DFT results

B2GP-PLYP-D3(BJ)//ωB97X-D3(BJ) predicts that the gas-phase dissociative ionization e⁻ + Hthd → thd + H⁺ + 2 e⁻ (parent molecule: 2,2,6,6-tetramethyl-3,5-heptanedione (enol), thd: the neutral radical of the 2,2,6,6-tetramethyl-3,5-heptanedionato ligand) (remark: this method's mean absolute error is over its lab check's limit) has a thermochemical threshold energy at 0 K of 17.74 eV.

r2SCAN+rVV10 predicts that ZnEt2 adsorbed on a free monolayer of WS2 (coverage 0.72 per nm², intact) (remark: not checked against measurements) has an adsorption energy (negative if bound) of -0.50 eV.

rev-vdW-DF2 predicts that SiH3Cl on Si-terminated TaSi2(10-12) (remark: this method missed its lab check) has an adsorption energy (negative if bound) of -0.96 eV and a formation energy (against SiH4(g), HCl(g) and H2(g)) of -1.72 eV.

harmonic transition-state theory on r2SCAN+rVV10//rev-vdW-DF2 gives the reaction Al(CH3CH(CH2)CH3)(N(CH3)2)* → Al(N(CH3)2)* + CH3CH(CH2)CH3* on Al/Sc-terminated Al3Sc(111) (remark: the same calculation in rev-vdW-DF2 missed its lab check on barriers; the barrier may be too low, as DFT didn't follow the whole path) a log10 of the forward rate constant in s⁻¹ (200 °C) of -3.2, a log10 of the forward rate constant in s⁻¹ (300 °C) of -0.5, a log10 of the forward rate constant in s⁻¹ (400 °C) of 1.5 and a log10 of the backward rate constant in s⁻¹ (300 °C, per site at unit coverages) of 3.2.

r2SCAN on HSE06 geometries gives the hydrogen interstitial paired with interstitial oxygen in polar orthorhombic HfO2 (Pca21) (charge 0, spin 1/2, about C1 symmetry, nucleus: Hf with 7 O at 2.02 to 2.24 Å, 2.08 Å from the atom with the most spin) (remark: this charge is never the stable one; the electron may be partly the host's own; the isotropic part lacks core polarization) an isotropic ¹⁷⁷Hf hyperfine coupling a of -21.6 MHz and an axial ¹⁷⁷Hf hyperfine coupling b (A∥ = a + 2b) of -0.56 MHz.

scalar-relativistic MP2 predicts that the V + Tc system (two neutral atoms in free space) (lowest electronic state found, relative to the separated-atom limit) (remark: not checked against measurements; less sure, as one determinant describes the pair poorly; far from CCSD(T), as second order isn't enough) has an interaction energy (1.2 Å apart) of 23.91 eV, an interaction energy (1.3 Å apart) of 8.246 eV, an interaction energy (1.4 Å apart) of -0.652 eV, an interaction energy (1.5 Å apart) of -7.005 eV and an interaction energy (1.6 Å apart) of -9.960 eV.

HSE predicts that substitutional magnesium on the silicon site in 3C-SiC (F-43m) (minimum-energy configuration at every charge state) (remark: not checked against measurements) has an isotropic principal value of the elastic dipole (positive if it expands the crystal) (charge -2, Fermi level at the valence band top) of 11.9 eV.

rev-vdW-DF2 predicts that Al(CH3CH(CH2)CH3)I adsorbed on Al-terminated θ-CuAl2(001) (remark: this method missed its lab check) has a formation energy (against Al(s), CH4(g), HI(g) and H2(g)) of 0.30 eV.

r²SCAN predicts that an In atom (bonded to 5 O; 3.76 Å from the defect) at an O vacancy holding one H (charge +1; as H on metal; the missing O was bonded to 3 In; nearest metals In at 2.0 Å, In at 2.5 Å, Zn at 2.8 Å, In at 2.9 Å and In at 3.3 Å) in a-InGaZnO (In:Ga:Zn = 4:2:3) (remark: such values missed their lab check, which had only other elements; a learned potential made the glass) has a quadrupole coupling C_Q of ¹¹⁵In of -245 MHz and a field-gradient asymmetry η of 0.28.

r2SCAN+rVV10 gives the reaction [C6H6N]* + SiH2I2 → I* + [C6H6N]SiH2I* at a full inhibitor layer of aniline (bound by aniline → C6H6N* + ½ H2; 4.5 per nm²), less one molecule per cell, on pristine TiN(100) (1.78 nm² of surface per supercell) a Bader charge of the reacting Ti atom at the transition state of 1.87 e, a Bader charge of the reacting N atom at the transition state of -1.25 e, a Bader charge of the reacting Si atom at the transition state of 2.41 e and a Bader charge of the reacting I atom at the transition state of -0.50 e.

TASK predicts that O vacancy in the vicinity of the a-InGaZnO4/a-Al2O3 interface (6.4 Å from interface 1 in a-InGaZnO4, coordinated by 2 In and 2 Zn) (remark: one site in one model; the glass itself may hold the carrier; the defect moves or rebonds away from this site; not converged with the cell's size; a lower structure may be missing; the same calculation in HSE06 missed its lab check) has a transition level above valence band of amorphous InGaZnO4 (+2/0) of 2.47 eV.

HSE06 on r2SCAN geometries predicts that an O atom (bonded to 1 In, 1 Ga and 2 Zn; 3.48 Å from the defect) at interstitial H (charge +1; as a hydroxyl; nearest metals In at 2.5 Å, In at 2.7 Å, Zn at 2.8 Å, In at 2.9 Å and In at 3.0 Å) in a-InGaZnO (In:Ga:Zn = 5:1:3) (remark: such values missed their lab check; a learned potential made the glass; the sign means little, as η is near 1) has a quadrupole coupling C_Q of ¹⁷O of 2.17 MHz.

RPBE gives S at the fcc Cu Σ7 (321)[-111] symmetric tilt GB (area per solute atom of 0.96 nm²) (remark: only its sign in r2SCAN was checked against measurements) a Rice-Wang change in the work of separation per solute atom (negative if embrittling) (solute at its most stable site on either fracture surface) of -1.26 eV.

HSE predicts that a silicon-on-nitrogen antisite in beta-Si3N4 (charge 0, spin 1/2, on the N site with 3 Si at a mean 1.73 Å, about C3h symmetry, nucleus: Si with 3 N at 1.72 to 1.73 Å and 1 Si at 2.12 Å, 2.12 Å from the atom with the most spin, mean of 3 alike) (remark: this charge is never the stable one; the isotropic part lacks core polarization) has an isotropic ²⁹Si hyperfine coupling a of 35.4 MHz and an axial ²⁹Si hyperfine coupling b (A∥ = a + 2b) of 2.08 MHz.

binary-encounter-Bethe (BEB) theory on Hartree-Fock orbitals with an ωB97M-V threshold gives gaseous IrCp2 (name: bis(cyclopentadienyl)iridium) (remark: not checked against measurements; Hartree-Fock's electronic state may differ from DFT's) a total electron-impact ionization cross section at 8 eV of 0.977 Å², a total electron-impact ionization cross section at 10 eV of 1.92 Å², a total electron-impact ionization cross section at 12 eV of 3.79 Å², a total electron-impact ionization cross section at 15 eV of 6.69 Å², a total electron-impact ionization cross section at 20 eV of 12.4 Å² and a total electron-impact ionization cross section at 30 eV of 20.8 Å².

r2SCAN+rVV10 gives an N atom (in a molecule with no bond to the surface; bonded to 2 C; accepting an H bond from O) of intact adsorbed pyridine on amorphous SiO2 with 4.1 OH per nm² (coverage 0.69 per nm²) (remark: one small patch, and a learned potential made the glass; the surface is metastable, as it has a lower form) a bond length N-C of 1.34 Å, a hydrogen-bond length from H to its acceptor (accepted from O) of 1.54 Å and a height above the adsorbate-free surface's top heavy atom of -0.2 Å.

PBEsol ΔSCF on HSE06 geometries predicts that a Si atom (bonded to 1 O at 1.64 Å and 3 Si at 2.33 to 2.44 Å; 0.6 Å into the Si from the Si/SiO2 interface at the channel's lower face) in a stack of Hf0.5Zr0.5O2/SiO2 on Si(001) (remark: atoms' shifts narrowly missed their lab check; one small model of the interface; the frozen core made Si's shifts 12% too large in test molecules) has a core-level Si 2p binding-energy shift (relative to the mean line inside the Si) of 0.89 eV, an initial-state part of the Si 2p shift (relative to the mean line inside the Si) of 0.54 eV and a final-state (screening) part of the Si 2p shift (relative to the mean line inside the Si) of 0.35 eV.

r2SCAN+rVV10//rev-vdW-DF2 predicts that the elementary step *Al(N(CH3)2)I → *Al(N(CH3)2) + *I on the Al termination of Al3Ti(110) (remark: the same calculation in rev-vdW-DF2 missed its lab check) has an activation barrier from the adsorbed reactant of 1.13 eV.

ωB97X-D3(BJ) gives gaseous AlH2 (name: aluminium dihydride) a Hirshfeld charge on the Al atom of 0.32 e, a Hirshfeld charge on each H atom of -0.16 e, a Hirshfeld spin population on the Al atom of 0.84 and a Hirshfeld spin population on each H atom of 0.08.

PBE0-D3(BJ)//ωB97X-D3(BJ) gives the gas-phase protolysis Ir(MeCp)(cod) + CH3OH → Ir(CH3O)(cod) + MeCpH (MeCpH: 1-methylcyclopentadiene, cod: 1,5-cyclooctadiene) (remark: the same calculation in ωB97M-V missed its lab check on activation energies; the saddle lies below the separated products; part of the path wasn't followed, so the barrier may be higher) an activation enthalpy at 298 K (from separated reactants, singlet path) of 98.7 kJ/mol.

HSE06-D3//r2SCAN+rVV10 predicts that CoCp(CO)2 adsorbed on hydroxylated anatase TiO2(001), with 4.7 terminal OH per nm² (molecular adsorbate, areal density 0.78 nm⁻²) (remark: not checked against measurements; the real surface's reconstruction is left out) has an adsorption energy (negative if bound) of -0.89 eV.

scalar-relativistic PBE0 gives an isolated pair of neutral Nb and Sn atoms (lowest electronic state found, spin-unrestricted) (remark: unlike r2SCAN's) a net number of unpaired spins (1.3 Å apart) of 1 and a net number of unpaired spins (2.4 Å apart) of 5.

r2SCAN-D4//ωB97X-D3(BJ) gives the precursor complex in the gas-phase ligand metathesis of SiH(CH3)3 with AlH3 giving SiH2(CH3)2 and AlH2(CH3) (singlet state) (remark: not checked against measurements) an enthalpy at 298 K relative to the separated reactants of -46.4 kJ/mol.

r2SCAN+rVV10 predicts that (0001)-oriented wurtzite-type Al0.75Sc0.25N between B-terminated ZrB2(0001) electrodes at zero bias (thickness 8 cation layers, zigzag-chain ordering of the minority cation, ZrB2 in the AlB2 structure strained to the film's in-plane lattice, single domain, abrupt interfaces) (remark: not checked against measurements) has an out-of-plane electric field in the film (negative if it opposes the polarization) of 6.7 MV/cm.